Computed values

NaLiTeO4 [P2/m]; DFT (r2SCAN); static dielectric constant: 8.5